Simulation summary

* In$_2$Se$_3$Zr (#11): r2SCAN+rVV10 shifted to the HSE06 gap refractive index at 589 nm (at 38° from c) 4.13, refractive index at 589 nm (along b) 4.51, refractive index at 589 nm (at 28° from a) 4.20
* AuInPr (#189): r2SCAN mean Bader charge (Pr) 1.54 e, mean Bader charge (Au) -1.50 e, mean Bader charge (In) -0.04 e
* C20H18N8NiS4 (P-1): r2SCAN+rVV10 mean electron effective mass 5.70 m_e
* Rb$_2$Se$_4$SrZn$_2$ (#12): r2SCAN+rVV10 field gradient Vzz (Rb) -1.09 ×10²¹ V/m², field gradient's asymmetry (Rb) 0.24, quadrupole coupling size (Rb) 3.53 MHz, highest NQR line (Rb) 1.78 MHz, field gradient Vzz (Sr) 7.14 ×10²¹ V/m², field gradient's asymmetry (Sr) 0.13
* H$_7$IrNa$_2$ (#15): HSE06 calculated band gap 4.68 eV
* ScNbCr4 (F-43m): r2SCAN states at the Fermi level per eV per atom of its element (Sc 3d) 0.27, states at the Fermi level per eV per atom of its element (Nb 4d) 0.36, states at the Fermi level per eV per atom of its element (Cr 3d) 0.36
* Mg$_3$Pt (#194): r2SCAN (remark: metallic, and in good metals electrons carry most of the heat) bulk over shear modulus 3.07, longitudinal sound speed 4.33 km/s, transverse sound speed 2.06 km/s, mean sound speed 2.32 km/s, Debye temperature 259 K, minimum lattice thermal conductivity 0.66 W/(m K)
* Eu2MgSi2O7 (P-421m): r2SCAN site moments (Eu) 6.78 μB
* Ag$_4$Ca$_5$Zn (#123): r2SCAN reflectance (450 nm) 49 %, reflectance (550 nm) 62 %, reflectance (633 nm) 68 %, reflectance (650 nm) 68 %
* hexagonal CaNi3AgB (P6/mmm, hexagonal): r2SCAN field gradient Vzz (B) -0.49 ×10²¹ V/m², field gradient's asymmetry (B) 0.00, quadrupole coupling size (B) 0.477 MHz, highest NQR line (B) 0.239 MHz
* BNbSnTi (#187): r2SCAN calculated band gap 0.00 eV
* Ca$_2$Ge$_4$Ni$_3$Ru (#115): r2SCAN absorption of a small sphere in water (400 to 700 nm) 24 μm²/μm³, absorption of a small sphere in water (700 to 1350 nm) 4.5 μm²/μm³
* CsNbNpO$_6$ (#74): HSE06 calculated least direct gap 3.25 eV
* Cl$_4$I$_2$NbRb$_2$ (#69): r2SCAN+rVV10 energy above hull 17 meV/atom, cohesive energy 3.53 eV/atom, density 3.72 g/cm³, formation energy with spin-orbit coupling -1.683 eV/atom
* C$_{12}$H$_{13}$ClN$_2$O$_4$ (#2): r2SCAN+rVV10 energy above hull 181 meV/atom, cohesive energy 4.92 eV/atom, density 1.61 g/cm³
* AcHO$_5$Pu (#15): r2SCAN shifted to the HSE06 gap calculated onset above band gap 0.14 eV, onset of direct absorption at 10 per μm 2.89 eV, direct absorption at 589 nm 0.00 per μm, efficiency of an ideal solar cell 0.5 μm thick by direct absorption 6.9 %